With hybrid DFT (HSE06), we obtain for V_O defect in the interface region of a-Al₂O₃ on a-In₃GaZn₂O₈ (1.4 Å into the amorphous In3GaZn2O8 from interface 2, at a site bonded to 1 Ga + 2 In + 1 Zn) (remark: one site in one model; shallow levels aren't counted; a lower structure may be missing) a stable charge with the Fermi level at the VBM of amorphous In3GaZn2O8 of 2 e and a stable charge with the Fermi level at the CBM of amorphous In3GaZn2O8 of 0.00 e.
Calculations on tetrakis(ethylmethylamido)hafnium adsorbed on a full inhibitor layer of butanethiol (bound by BuSH + OH* → C4H9S* + H2O; 3.3 per nm²) on amorphous HfO2 with 6.7 OH per nm² (1.19 nm² cell) with transition-state theory on r2SCAN+rVV10 (remark: not checked against measurements; one patch of a glass that a learned potential made; with estimated vibrations) yield a log10 of the rate constant of molecular desorption in s⁻¹ (150 °C) of 11.6.
Calculations on surface-bound CH₃ on aluminum-terminated θ-CuAl₂(001) with detailed balance with unit sticking on r2SCAN+rVV10//rev-vdW-DF2 (remark: the same calculation in rev-vdW-DF2 missed its lab check on binding energies) yield a log10 of the desorption rate constant in s⁻¹ (200 °C) of -5.8, a log10 of the desorption rate constant in s⁻¹ (300 °C) of -2.1 and a log10 of the desorption rate constant in s⁻¹ (400 °C) of 0.4.
With HSE06 on r2SCAN geometries, we obtain for a Zn atom (with a share of the trapped electrons; neighbours O at 1.93, 2.01 and 2.04 Å; nearest metal Zn at 2.47 Å; 2.51 Å from the defect) at interstitial H (charge -1; as a hydroxyl; nearest metals Ga at 2.3 Å, Zn at 2.4 Å, Zn at 2.5 Å, Ga at 2.6 Å and In at 2.8 Å) in amorphous indium gallium zinc oxide with an atomic ratio of In:Ga:Zn = 1:1:2 (remark: such values missed their lab check; a learned potential made the glass; metals trap two of the electrons, and in HSE06 such forms are almost never as stable as charge +1; includes a lasting rearrangement of the glass; the sign means little, as η is near 1) a quadrupole coupling C_Q of ⁶⁷Zn of -21.8 MHz and a field-gradient asymmetry η of 0.91.
With optB88-vdW//r2SCAN+rVV10, we obtain for the reaction H2 → H* + H* on (110) face of tungsten with a half monolayer of atomic oxygen adsorbed in threefold hollow positions (2×1 periodicity) (1.13 nm² cell) (remark: not checked against measurements) a reaction energy (from the separated reactants to the adsorbed products) of -0.78 eV.
With DFT (r2SCAN), we obtain for an O atom (bonded to 2 Ga and 2 Zn; 3.91 Å from the defect) at an O vacancy (charge +2; the missing O was bonded to 1 Ga and 2 Zn; nearest metals Zn at 2.4 Å, Zn at 2.5 Å, Ga at 2.7 Å, In at 2.9 Å and Ga at 3.4 Å) in amorphous indium gallium zinc oxide with an atomic ratio of In:Ga:Zn = 5:1:3 (remark: not checked against measurements; a learned potential made the glass; without the cell's charged background, about 0.2 eV higher per unit of positive charge; with the core hole its sign may differ) an initial-state O 1s binding-energy shift (relative to its element's mean in the defect-free film) of 0.64 eV and an initial-state O 1s binding-energy shift (relative to the same atom without the defect) of -0.11 eV.
Calculations on a single layer of SnS-type GeSe (at +2% biaxial strain, in a form with the polar displacement turned along the zigzag axis, on the polar form's lattice) with DFT (r2SCAN) (remark: not checked against measurements) yield an energy relative to the polar form of 777.71 meV per 4-atom cell.
Calculations on the elementary reaction Ti(CH₃CH(CH₂)CH₃)Cl₃* → TiCl₃* + CH₃CH(CH₂)CH₃* on the Al termination of Al₃Ti(110) with harmonic transition-state theory on RPBE//rev-vdW-DF2 yield a log10 of the forward rate constant in s⁻¹ (200 °C) of 9.2, a log10 of the forward rate constant in s⁻¹ (300 °C) of 10.0, a log10 of the forward rate constant in s⁻¹ (400 °C) of 10.6 and a log10 of the backward rate constant in s⁻¹ (300 °C, per site at unit coverages) of 7.8.
Calculations on an unsupported (110) film with a thickness of 1.77 nm, made of Ir in Fm3̄m, no. 225 (13 atomic layers, 300 K, current along [001]) with PBEsol + non-self-consistent spin-orbit coupling on rescaled r2SCAN geometries (remark: not checked against measurements) yield a ballistic conductance per width (Fermi level shifted by -0.2 eV) of 23.7 G₀/nm, a ballistic conductance per width (Fermi level shifted by -0.1 eV) of 22.9 G₀/nm, a ballistic conductance per width (Fermi level shifted by +0.1 eV) of 22.6 G₀/nm and a ballistic conductance per width (Fermi level shifted by +0.2 eV) of 22.5 G₀/nm.
With RPBE at r2SCAN's lattice, we obtain for interstitial nitrogen in 4H-SiC (4H polytype, charge +1, C1 but nearly Cs symmetry, local vibrational mode: the highest of 3, mainly a stretch of C-N) a harmonic wavenumber of 1392 cm-1.
With DFT (r2SCAN), we obtain for an arsenic-on-aluminum antisite defect in zinc-blende AlAs in F4̄3m, no. 216 (charge +2) a Bader charge of As (one atom 0.0 Å from the defect's centre) of 0.08 e, a Bader charge of As (mean over 4 atoms 2.5 Å from the defect's centre) of -1.26 e and a Bader charge of Al (mean over 11 atoms 4.1 Å from the defect's centre) of 1.99 e.
Calculations on the reaction MoH(NH2)Cp2* → MoHCp2* + NH2* on Mo/N-terminated β-Mo2N(001) with optB88-vdW//rev-vdW-DF2 (remark: the same calculation in rev-vdW-DF2 missed its lab check) yield an activation barrier from the adsorbed reactant of 0.56 eV.
Calculations on rock-salt MgO with 4 Be for Mg in 16 formula units (one quasi-random cell, (001) film at +2% biaxial strain, space group P1, pseudocubic axes a ≤ b) with DFT (LDA) (remark: the same calculation in PBEsol on the r2SCAN+rVV10 structure missed its lab check) yield an optical permittivity along a of 3.16, an optical permittivity along b of 3.17 and an optical permittivity along c of 3.12.
With r2SCAN+rVV10, we obtain for Sc-doped wurtzite AlN with Sc on 41.7% of cation sites (stress-free, one quasi-random Al28Sc20N48 cell, single domain) (remark: functionals disagree widely) a clamped-ion piezoelectric constant e33 of -0.50 C/m² and an internal-strain part of the piezoelectric constant e33 of 3.38 C/m².
With scalar-relativistic r2SCAN, we obtain for an isolated pair of neutral F and Ta atoms (lowest electronic state found, the interaction energy over the bare nuclei's repulsion) (remark: not checked against measurements) a screening function (0.2 Å apart) of 0.217, a screening function (0.25 Å apart) of 0.166, a screening function (0.3 Å apart) of 0.129, a screening function (0.35 Å apart) of 0.0998, a screening function (0.4 Å apart) of 0.0783 and a screening function (0.45 Å apart) of 0.0624.
With PBEsol at r2SCAN's lattice, we obtain for interstitial hydrogen in quartz (SiO₂) in P3₂21, no. 154 (charge +1, C1 symmetry, local vibrational mode: the highest of 2, mainly a stretch of O-H) (remark: may depend on the cell's size and k-points; rough, as the stretch pulls hard on its neighbours) a harmonic wavenumber of 2661 cm-1.
Calculations on the initial uptake of (benzene)(1,3-cyclohexadiene)ruthenium after the inhibitor acetic acid (100 Pa; a full layer wherever it stays) on pristine Ru(0001) against a methylated amorphous SiO₂ model of SiOCH bearing 2.8 Si-CH₃ and 1.4 OH groups per nm² (precursor at 10 Pa) with transition-state theory on rev-vdW-DF2//r2SCAN+rVV10 (no better than guessing on published processes) (remark: this method missed its lab check on sticking probabilities; first steps on ideal surfaces, not a film's selectivity; one patch of a glass that a learned potential made; the limits are for a further step that takes 1 s or no time; the slab may have a lower form; this approach missed its lab check on selectivity; uptake on Ru(0001) is rough; uptake on SiOCH is rough) yield a lower limit of log10 of the uptake rate on Ru(0001) over that on SiOCH (150 °C) of -11.6, a lower limit of log10 of the uptake rate on Ru(0001) over that on SiOCH (250 °C) of -9.0, a lower limit of log10 of the uptake rate on Ru(0001) over that on SiOCH (350 °C) of -7.3, a upper limit of log10 of the uptake rate on Ru(0001) over that on SiOCH (150 °C) of -8.0, a upper limit of log10 of the uptake rate on Ru(0001) over that on SiOCH (250 °C) of -3.5 and a upper limit of log10 of the uptake rate on Ru(0001) over that on SiOCH (350 °C) of -0.6.
With a collision-limit estimate on PBE0-D3(BJ), we obtain for the gas-phase reaction Pd(CO)4 → Pd(CO)3 + CO (remark: not checked against measurements) a log10 of an upper bound on the high-pressure rate constant in s⁻¹ (200 °C) of 12.7.
With PBEsol (partly with r2SCAN force constants) + T-matrix and Boltzmann transport, we obtain for chlorine at the arsenic position in cubic GaAs (neutral, Cl relaxed off the site, 1e20 defects/cm³) (remark: the same calculation in r2SCAN missed its lab check; rough, as an atom is too loosely held to be harmonic) a lattice thermal conductivity at 300 K (with only the defect's mass change) of 33.5 W/(m K) and a lattice thermal conductivity at 300 K (with only the defect's force-constant change) of 11.8 W/(m K).
With DFT (r2SCAN), we obtain for Li₂Pt in P6/mmm, no. 191 (remark: not checked against measurements; the lattice has imaginary phonons at 295 K in one or more functionals) a share of the projected density of states at the Fermi level (Li s orbitals) of 46 %, a share of the projected density of states at the Fermi level (Li p orbitals) of 5 %, a share of the projected density of states at the Fermi level (Pt s orbitals) of 10 %, a share of the projected density of states at the Fermi level (Pt p orbitals) of 6 % and a share of the projected density of states at the Fermi level (Pt d orbitals) of 33 %.
Calculations on N on O's site next to Si on Zr's site in monoclinic ZrO2 in P21/c (charge -1, on the O site with 4 Zr at 2.15 to 2.27 Å) with DFT (r2SCAN) (remark: such values missed their lab check, which had only other elements) yield an initial-state Zr 3d binding-energy shift from the perfect crystal (one atom 2.5 Å from the defect's centre) of -0.34 eV, an initial-state Zr 3d binding-energy shift from the perfect crystal (one atom 2.8 Å from the defect's centre) of -0.23 eV, an initial-state Zr 3d binding-energy shift from the perfect crystal (one atom 2.9 Å from the defect's centre) of -0.30 eV, an initial-state Zr 3d binding-energy shift from the perfect crystal (one atom 3.5 Å from the defect's centre) of -0.17 eV, an initial-state Zr 3d binding-energy shift from the perfect crystal (one atom 3.9 Å from the defect's centre) of -0.38 eV and an initial-state Zr 3d binding-energy shift from the perfect crystal (one atom 4.1 Å from the defect's centre) of -0.40 eV.
With DD-RSH-CAM, we obtain for tin at the selenium position in gamma-InSe (on the 3a site with 3 In neighbours at a mean 2.65 Å) (remark: a further charge may be stable; a charge may not be stable) a lowest stable charge of -2 e.
Calculations on gaseous Fe(dmbd) (name: (2,3-dimethylbutadiene)iron) with ωB97M-V//ωB97X-D3(BJ) yield a ground-state spin multiplicity of 5.
Calculations on gaseous WO2(OH)2 with PBE0-D3(BJ) yield a shortest W-O distance (centre to ligand) of 1.698 Å, a longest W-O distance (centre to ligand) of 1.875 Å, an intrinsic atomic orbital charge on the central W of 1.96 e and a Bader charge on the central W of 2.95 e.
With G0W0 from r2SCAN + r2SCAN relaxation energies, we obtain for Rh on Zn's site in ZnInGaO4 in R3m (remark: less sure for a partly filled d or f shell; an unsure finite-size correction; the host's gap may be too narrow; not converged with the cell's size; not checked against measurements) a transition level above valence band (+3/+2) of 0.92 eV.
Calculations on gaseous Ag(CNMe)⁻ (singlet, in loosely held pieces, anion of: (methyl isocyanide)silver) with ωB97X-D3(BJ) yield a Hirshfeld charge on the Ag atom of -0.84 e.
With DD-PBE0, we obtain for one Cl atom replacing one O atom in amorphous Ga-Zn oxide (Ga:Zn atomic ratio 2:1) (at an O site originally bonded to Ga at 1.87 Å, Ga at 1.90 Å, Ga at 1.94 Å) (remark: a learned potential made the glass; not checked against measurements; one site in one model) a transition level below conduction band (+1/-1) of 0.37 eV.
Calculations on gaseous Ru(acac)2(CO) (name: bis(acetylacetonato)(carbonyl)ruthenium) with ωB97M-V//ωB97X-D3(BJ) yield a Ru 4d share of the orbital emptied by vertical ionization of 85 %, a O 2p share of the orbital emptied by vertical ionization of 11 % and a root-mean-square radius of the orbital emptied by vertical ionization of 1.2 Å.
With ωB97M-V//ωB97X-D3(BJ), we obtain for gaseous Cr (name: chromium atom) (remark: not checked against measurements) an adiabatic ionization energy of 6.77 eV.
With RPBE on r2SCAN geometries, we obtain for platinum at the tantalum position in TaSi₂ in P6₂22, no. 180 (remark: not checked against measurements) a solution energy (against bulk Pt and bulk Ta) of 1.81 eV.
With CCSD(T)//ωB97X-D3(BJ), we obtain for gaseous RuBr2(CO) (name: dibromo(carbonyl)ruthenium) (remark: not checked against measurements) a vertical ionization energy of 9.15 eV, a vertical electron affinity of 3.19 eV, an adiabatic electron affinity of 3.36 eV and an anion vertical detachment energy of 3.43 eV.
Calculations on an O atom (bonded to 2 In and 1 Zn; to 2 In and 2 Zn without the defect; 3.30 Å from the defect) at an O vacancy (charge +2; the missing O was bonded to 1 In, 1 Ga and 2 Zn; nearest metals Zn at 1.9 Å, In at 2.4 Å, Zn at 2.8 Å, Ga at 2.8 Å and Ga at 3.6 Å) in amorphous In-Ga-Zn oxide (In:Ga:Zn = 2:1:1) with DFT (r2SCAN) (remark: not checked against measurements; a learned potential made the glass; includes a lasting rearrangement of the glass; without the cell's charged background, about 0.2 eV higher per unit of positive charge; with the core hole its sign may differ) yield an initial-state O 1s binding-energy shift (relative to its element's mean in the defect-free film) of -0.44 eV and an initial-state O 1s binding-energy shift (relative to the same atom without the defect) of -0.56 eV.